Computed values

| formula | system | theory | remark | result |
|---|---|---|---|---|
| gas-phase reaction TeCl(OMe) → TeCl + OMe | - | a collision-limit estimate on ωB97M-V//PBE0-D3(BJ) | not checked against measurements; spin-orbit coupling is treated only roughly | maximum possible log10 k∞ at 200 °C, k∞ in s⁻¹ -5.7; maximum possible log10 k∞ at 300 °C, k∞ in s⁻¹ -1.7; maximum possible log10 k∞ at 400 °C, k∞ in s⁻¹ 1.1 |
| gas-phase reaction W(NMe2)6 → W(NMe2)5 + NMe2 | - | a collision-limit estimate on ωB97M(2)//PBE0-D3(BJ) | not checked against measurements | maximum possible log10 k∞ at 200 °C, k∞ in s⁻¹ -6.9; maximum possible log10 k∞ at 300 °C, k∞ in s⁻¹ -1.9; maximum possible log10 k∞ at 400 °C, k∞ in s⁻¹ 1.6 |
| the gas-phase reaction YCp2(NEtMe) → YCp2 + NEtMe | - | a collision-limit estimate on PBE0-D3(BJ) | not checked against measurements | maximum possible log10 k∞ at 200 °C, k∞ in s⁻¹ -16.3; maximum possible log10 k∞ at 300 °C, k∞ in s⁻¹ -9.9; maximum possible log10 k∞ at 400 °C, k∞ in s⁻¹ -5.4 |
| the gas-phase reaction BCl2(OSiH3) → BCl(OSiH3) + Cl | - | a collision-limit estimate on PBE0-D3(BJ) | not checked against measurements | maximum possible log10 k∞ at 200 °C, k∞ in s⁻¹ -37.2; maximum possible log10 k∞ at 300 °C, k∞ in s⁻¹ -27.7; maximum possible log10 k∞ at 400 °C, k∞ in s⁻¹ -21.0 |
| gas-phase reaction WCp(CO)2(NO) → WCp(CO)2 + NO | - | a collision-limit estimate on PBE0-D3(BJ) | not checked against measurements; a ground state's spin is unsure | maximum possible log10 k∞ at 200 °C, k∞ in s⁻¹ -23.3; maximum possible log10 k∞ at 300 °C, k∞ in s⁻¹ -15.8; maximum possible log10 k∞ at 400 °C, k∞ in s⁻¹ -10.5 |
| gas-phase reaction B(nBu)Cl2 → BCl2 + nBu | - | a collision-limit estimate on CCSD(T)//PBE0-D3(BJ) | not checked against measurements | maximum possible log10 k∞ at 200 °C, k∞ in s⁻¹ -27.4; maximum possible log10 k∞ at 300 °C, k∞ in s⁻¹ -19.1; maximum possible log10 k∞ at 400 °C, k∞ in s⁻¹ -13.3 |
| gas-phase reaction InCl3(py) → InCl3 + pyridine | py: pyridine | a collision-limit estimate on r2SCAN-D4//PBE0-D3(BJ) | not checked against measurements | maximum possible log10 k∞ at 200 °C, k∞ in s⁻¹ 2.9; maximum possible log10 k∞ at 300 °C, k∞ in s⁻¹ 5.6; maximum possible log10 k∞ at 400 °C, k∞ in s⁻¹ 7.4 |
| gas-phase reaction BPhCl2 → BCl2 + Ph | - | a collision-limit estimate on PBE0-D3(BJ) | not checked against measurements | maximum possible log10 k∞ at 200 °C, k∞ in s⁻¹ -33.8; maximum possible log10 k∞ at 300 °C, k∞ in s⁻¹ -24.5; maximum possible log10 k∞ at 400 °C, k∞ in s⁻¹ -17.9 |
| gas-phase reaction AlMe2Cl(NMe3) → AlMe2Cl + NMe3 | - | a collision-limit estimate on PBE0-D3(BJ) | not checked against measurements | maximum possible log10 k∞ at 200 °C, k∞ in s⁻¹ 4.5; maximum possible log10 k∞ at 300 °C, k∞ in s⁻¹ 7.0; maximum possible log10 k∞ at 400 °C, k∞ in s⁻¹ 8.7 |
| gas-phase reaction TaCl4(Me-amd) → TaCl4 + Me-amd | Me-amd: N,N'-dimethylacetamidinato | a collision-limit estimate on r2SCAN-D4//PBE0-D3(BJ) | not checked against measurements | maximum possible log10 k∞ at 200 °C, k∞ in s⁻¹ -20.9; maximum possible log10 k∞ at 300 °C, k∞ in s⁻¹ -13.8; maximum possible log10 k∞ at 400 °C, k∞ in s⁻¹ -8.8 |
| gas-phase reaction Pt(CO)3(NH3) → Pt(CO)2(NH3) + CO | - | a collision-limit estimate on CCSD(T)//PBE0-D3(BJ) | not checked against measurements; at the collision or kT/h limit | maximum possible log10 k∞ at 300 °C, k∞ in s⁻¹ 13.1; maximum possible log10 k∞ at 400 °C, k∞ in s⁻¹ 13.1 |
| the gas-phase reaction BiH2(iPr) → BiH2 + iPr | - | a collision-limit estimate on PBE0-D3(BJ) | not checked against measurements | maximum possible log10 k∞ at 200 °C, k∞ in s⁻¹ -0.1; maximum possible log10 k∞ at 300 °C, k∞ in s⁻¹ 3.2; maximum possible log10 k∞ at 400 °C, k∞ in s⁻¹ 5.4 |